[hybrid DFT (HSE06)] ordered Hf0.5Zr0.5O2 (Pc), Y(Zr) center, polar orthorhombic phase, Hf and Zr in alternate (001) planes, charge +1, spin 1, about C1 symmetry, nucleus: Hf with 7 O at 2.05 to 2.22 Å, 3.69 Å from the atom with the most spin (remark: a lower, rearranged state exists; the isotropic part lacks core polarization): hafnium-177 hyperfine interaction tensor eigenvalue closest to zero = -10.4 MHz, ¹⁷⁷Hf principal hyperfine coupling constant (middle by magnitude) = -11.2 MHz, principal component of A(¹⁷⁷Hf) with the largest absolute value = -11.8 MHz
[hybrid DFT (HSE06)] monoclinic HfO2, La(Hf)-Sc(Hf), charge -1, spin 1/2, about C1 symmetry, nucleus: Hf with 7 O at 2.05 to 2.22 Å, 3.05 Å from the atom with the most spin (remark: this charge is never the stable one; the isotropic part lacks core polarization): hafnium-177 hyperfine interaction tensor eigenvalue closest to zero = -7.76 MHz, ¹⁷⁷Hf principal hyperfine coupling constant (middle by magnitude) = -7.99 MHz, principal component of A(¹⁷⁷Hf) with the largest absolute value = -9.06 MHz